Calculated properties

compound & symmetry & functional & calculated lowest direct bandgap [eV] & calculated SOC-corrected band gap [eV] \\
\hline
Re2CoCsO8 & C2/m, #12 & HSE06 & 0.73 & 0.69 \\